At the rVV10 level, rhombohedral arsenic telluride (under biaxial strain of -0.8% in the (0001) plane) shows a lowest optical phonon at the zone centre (negative if imaginary) of -33.71 cm⁻¹.